compound	case	method	remark	total cross section for ionization by electron impact at 50 eV [Å²]	total cross section for ionization by electron impact at 70 eV [Å²]	total cross section for ionization by electron impact at 100 eV [Å²]	total cross section for ionization by electron impact at 200 eV [Å²]	total cross section for ionization by electron impact at 500 eV [Å²]	total cross section for ionization by electron impact at 1000 eV [Å²]
gaseous Al(EtCp)Me2	name: (ethylcyclopentadienyl)dimethylaluminium	binary-encounter-Bethe (BEB) theory on Hartree-Fock orbitals with an ωB97M-V threshold	not checked against measurements	23.5	24.7	23.9	18.7	10.8	6.52
gaseous Ir(MeCp)(C4H6)	name: (butadiene)(methylcyclopentadienyl)iridium	binary-encounter-Bethe (BEB) theory on Hartree-Fock orbitals with an ωB97M-V threshold	not checked against measurements; Hartree-Fock's electronic state may differ from DFT's	27.6	29.1	28.3	22.4	13.2	7.99
gaseous Sn(NMe2)	name: (dimethylamido)tin	binary-encounter-Bethe (BEB) theory on Hartree-Fock orbitals with an ωB97M-V threshold	not checked against measurements	12.3	12.5	11.8	8.93	5.08	3.04
gaseous ZrHCl	name: chlorohydridozirconium	binary-encounter-Bethe (BEB) theory on Hartree-Fock orbitals with an ωB97M-V threshold	not checked against measurements; Hartree-Fock's electronic state may differ from DFT's	8.94	9.00	8.45	6.40	3.64	2.18
gaseous Hf(NH2)	name: amidohafnium	binary-encounter-Bethe (BEB) theory on Hartree-Fock orbitals with an ωB97M-V threshold	not checked against measurements; its ionization threshold is unsure; Hartree-Fock's electronic state may differ from DFT's	9.12	8.91	8.22	6.15	3.50	2.10
gaseous Ir(C4H6)	name: (butadiene)iridium	binary-encounter-Bethe (BEB) theory on Hartree-Fock orbitals with an ωB97M-V threshold	not checked against measurements; Hartree-Fock's electronic state may differ from DFT's	15.5	16.1	15.6	12.3	7.25	4.40
gaseous RuCp(CO)	name: carbonyl(cyclopentadienyl)ruthenium	binary-encounter-Bethe (BEB) theory on Hartree-Fock orbitals with an ωB97M-V threshold	not checked against measurements; Hartree-Fock's electronic state may differ from DFT's	17.6	18.8	18.5	15.1	9.02	5.52
gaseous In(tBu)3	name: tris(tert-butyl)indium	binary-encounter-Bethe (BEB) theory on Hartree-Fock orbitals with an ωB97M-V threshold	not checked against measurements	34.6	36.8	35.8	28.4	16.7	10.2
gaseous MoMe2	name: dimethylmolybdenum	binary-encounter-Bethe (BEB) theory on Hartree-Fock orbitals with an ωB97M-V threshold	not checked against measurements; Hartree-Fock's electronic state may differ from DFT's	11.7	12.1	11.6	9.08	5.28	3.19
gaseous MoEt	name: ethylmolybdenum	binary-encounter-Bethe (BEB) theory on Hartree-Fock orbitals with an ωB97M-V threshold	not checked against measurements; Hartree-Fock's electronic state may differ from DFT's	11.8	12.1	11.5	8.95	5.19	3.13
gaseous Zn(nPr)	name: propylzinc	binary-encounter-Bethe (BEB) theory on Hartree-Fock orbitals with an ωB97M-V threshold	not checked against measurements	11.0	11.5	11.2	9.00	5.52	3.45
gaseous Zr(OEt)	name: ethoxozirconium	binary-encounter-Bethe (BEB) theory on Hartree-Fock orbitals with an ωB97M-V threshold	not checked against measurements; Hartree-Fock's electronic state may differ from DFT's	12.4	12.6	12.0	9.34	5.45	3.30
gaseous Ru(allyl)I(CO)2	name: (allyl)dicarbonyliodoruthenium	binary-encounter-Bethe (BEB) theory on Hartree-Fock orbitals with an ωB97M-V threshold	not checked against measurements; Hartree-Fock's electronic state may differ from DFT's	20.7	21.8	21.3	17.1	10.1	6.18
gaseous HfI	name: hafnium monoiodide	binary-encounter-Bethe (BEB) theory on Hartree-Fock orbitals with an ωB97M-V threshold	not checked against measurements; its ionization threshold is unsure; Hartree-Fock's electronic state may differ from DFT's	11.3	10.9	9.85	7.10	3.90	2.31
gaseous Mg(iPr-amd)	name: (N,N'-diisopropylacetamidinato)magnesium	binary-encounter-Bethe (BEB) theory on Hartree-Fock orbitals with an ωB97M-V threshold	not checked against measurements	25.8	27.1	26.2	20.6	12.0	7.25
gaseous SiMe2(SMe)	name: (methanethiolato)dimethylsilicon	binary-encounter-Bethe (BEB) theory on Hartree-Fock orbitals with an ωB97M-V threshold	not checked against measurements	15.6	16.0	15.2	11.6	6.58	3.93
gaseous MgH(NMe2)	name: (dimethylamido)hydridomagnesium	binary-encounter-Bethe (BEB) theory on Hartree-Fock orbitals with an ωB97M-V threshold	not checked against measurements	11.2	11.6	11.0	8.49	4.87	2.92
gaseous SrMe	name: methylstrontium	binary-encounter-Bethe (BEB) theory on Hartree-Fock orbitals with an ωB97M-V threshold	not checked against measurements	9.71	9.05	7.98	5.57	2.98	1.74
gaseous Hf(NMe2)2(OH)2	name: bis(dimethylamido)dihydroxohafnium	binary-encounter-Bethe (BEB) theory on Hartree-Fock orbitals with an ωB97M-V threshold	not checked against measurements; Hartree-Fock's electronic state may differ from DFT's	21.2	22.9	22.7	18.5	11.1	6.75
gaseous SiF(NMe2)2	name: bis(dimethylamido)fluorosilicon	binary-encounter-Bethe (BEB) theory on Hartree-Fock orbitals with an ωB97M-V threshold	not checked against measurements	17.0	18.4	18.2	14.8	8.82	5.38
gaseous Ni(CO)2(CNMe)	name: dicarbonyl(methyl isocyanide)nickel	binary-encounter-Bethe (BEB) theory on Hartree-Fock orbitals with an ωB97M-V threshold	not checked against measurements; its ionization threshold is unsure; Hartree-Fock's electronic state may differ from DFT's	12.0	13.7	14.2	12.6	8.24	5.25
gaseous GaMe(tBu)	name: (tert-butyl)(methyl)gallium	binary-encounter-Bethe (BEB) theory on Hartree-Fock orbitals with an ωB97M-V threshold	not checked against measurements	16.3	17.2	16.6	13.2	7.84	4.82
gaseous TaCl3(NEtMe)	name: trichloro(ethylmethylamido)tantalum	binary-encounter-Bethe (BEB) theory on Hartree-Fock orbitals with an ωB97M-V threshold	not checked against measurements; Hartree-Fock's electronic state may differ from DFT's	21.5	22.8	22.2	17.6	10.3	6.21
gaseous Fe(OH)(Me-amd)	name: (N,N'-dimethylacetamidinato)(hydroxo)iron	binary-encounter-Bethe (BEB) theory on Hartree-Fock orbitals with an ωB97M-V threshold	not checked against measurements; Hartree-Fock's electronic state may differ from DFT's	16.7	18.3	18.3	15.3	9.46	5.86